DFT results

We ran r2SCAN on Pb4SSeTe2 in C2/m and found that its cell volume per atom is 31.3 Å³ per atom. When the Cr_{Ta}^× defect (site 1 of 2) in Ta3CrTi2C6 in #12 (supercell of 24 atoms) is calculated with HSE06, the density of states N(E) averaged over approximately EF ± 0.4 eV is 0.151 states/eV per atom, the spin polarization near EF is -17.74 %, the net magnetic moment of the simulation cell (spin only) is 7.449 μ_B and the highest spin moment of any atom is 2.423 μ_B. We ran vdW-DF2 on the Al_{i}^× defect in Al2Ru3La5 in #199 (40-atom supercell, elemental reference states) (remark: doubtful: it includes the strain energy of another functional's geometry) and found that its E_form is 2.85 eV. We ran PET-OMat-S (machine-learned potential) on a (0001)-oriented rhombohedral EuOF surface (12.8 Å thick layer) and found that its surface energy σ is 0.79 J m⁻². When TiGeO4 in I41/a is calculated with HSE06, the calculated band gap Eg is 4.37 eV. We ran PET-OMat-S (machine-learned potential) on the W_{Pd} defect in Pd2Ta in #71 (1 of 18 replaced) and found that its substitutional energy is 2.19 eV. We ran PET-OMat-S (machine-learned potential) on Sc5PBi2As2 in Imm2 and found that its polycrystalline transverse sound velocity is 2.549 km s⁻¹ and its Debye temperature (elastic) is 297.5 K. We ran r2SCAN on NiCo4RhIr2 in #123 and found that its a is 3.724 Å and its cell parameter along the c axis is 7.145 Å. When Ni2Hf6CO in #12 is calculated with HSEsol, the density of states N(E) averaged over approximately EF ± 0.4 eV is 0.358 states/eV per atom. We ran r2SCAN on the (001) surface of V2NiSi2 in C2/m (22.8 Å film) and found that its average nearest-neighbor distance is 2.303 Å, its geometric slab thickness excluding atomic radii is 21.55 Å and its minimum atomic pair distance r_min is 2.155 Å. We ran N12 on the Mn_{Cd} defect in wurtzite CdTe in #186 (1 of 18 replaced) and found that its net magnetic moment of the simulation cell (spin only) is 5 μ_B and its highest spin moment of any atom is 4.126 μ_B. When Zn4Sc5La in #123 is calculated with r2SCAN+SOC (remark: doubtful: it includes the strain energy of another functional's geometry), the E_f is -0.32 eV/atom. We ran PBEsol on a (11-20)-oriented ZnCdMg2Te4 surface in #160 (4.5 Å thick layer) and found that its ionization potential is 5.67 eV. When a (110)-oriented ordered W1.5Mo0.5Cr surface in #123 (4.3 Å thick layer) is calculated with r2SCAN+rVV10, the density of states N(E) averaged over approximately EF ± 0.2 eV is 1.149 states/eV per atom. We ran HSE06 on the Rb_{i}^× defect in AlRbCs2Cl6 in #225 (supercell of 30 atoms) and found that its maximum atomic displacement in the host lattice is 1.343 Å. We ran r2SCAN on a (10-10) surface slab of InAg2Ca (film thickness ~8 Å, plane indexed on the ordered lattice, Cu replacing the outermost Ag atoms) and found that its E_vac − EF is 3.22 eV. When the (110) surface of Mg4IrCu in P4/mmm (9.1 Å film) is calculated with HSE03 (remark: doubtful: it includes the strain energy of another functional's geometry), the surface energy σ is 1.26 J m⁻². When a (10-11)-oriented ZnNi4 surface in #166 (4.3 Å thick layer) is calculated with HSE06 (remark: doubtful: the cells may differ in a second way, such as a distortion that only some of them made, so their differences needn't come from the stated change), the E_vac − EF is 4.12 eV. We ran PBEsol on Pt2GeBi in #57 and found that its cell volume per atom is 19.5 Å³ per atom. We ran LDA on the V_{Au}^× defect in AgAu2PdCa4 in #166 (supercell of 32 atoms) and found that its density of states N(E) averaged over approximately EF ± 0.4 eV is 0.566 states/eV per atom. When the Co_{Ru} defect (site 2 of 2) in Ru2Si in #62 (1 of 16 replaced) is calculated with rev-vdW-DF2, the density of states N(E) averaged over approximately EF ± 0.4 eV is 0.803 states/eV per atom. We ran PET-OMat-S (machine-learned potential) on Pt2CoNiGa2 in P-1 and found that its energy of mixing ΔE_mix (reference states: PtNiGa and PtCoGa, both in space group C2/m) is 12.79 meV per atom. When the Zn_{Ga} defect (next to 1 Ga, 1 S and 2 Te) in a sheet of ordered GaTe0.5S0.5 (1 of 16 replaced) is calculated with LDA, the calculated max. energy gap near EF is 0.711 eV and the calculated HOMO-LUMO gap is 0.000 eV. When CuAgCs2BrCl5 in #42 is calculated with SevenNet-l3i5 (machine-learned potential), the polycrystalline transverse sound velocity is 1.325 km s⁻¹ and the Debye temperature (elastic) is 141.2 K.